First-principles data

## rhombohedral Zn5S2Se2Te (R3m, no. 160)
PBE results
computed Eg: 0.24 eV

## InAl3O6 (Cm), -0.8% biaxial strain in the (001) plane
PBEsol results
longest In bond length in the first coordination shell: 2.092 Å
strain component in the direction normal to (001): 0.745 %

## tetragonal La2AsF2Cl (P4mm, no. 99)
rVV10 results
computed Eg (direct): 0.285 eV

## cubic Sc3BSn (Pm-3m, no. 221)
LDA results
remark: without LO-TO splitting
ω_max(Γ): 483 cm-1